Task: estimate the r2SCAN result for CeSc4GaAl4 [R-3m].
Answer: maximum local moment m_max 0.82 μ_B, Js 0.00 T, magnitude of the spin polarization at the Fermi level 0.0 % and energetic preference for ferromagnetism over the lowest-lying alternative ordering -6 meV per magnetic atom